Simulation summary

With r2SCAN+U, quasi-harmonic to first order, we obtain for FeSbO$_{4}$ (space group Cmmm) a thermal expansion along c at 300 K by r2SCAN+U of 4.2 10⁻⁶/K. With r2SCAN+U, quasi-harmonic to first order, we obtain for CuRhO$_{2}$ (space group P6$_{3}$/mmc) a thermal expansion along c at 300 K by r2SCAN+U of 3.4 10⁻⁶/K.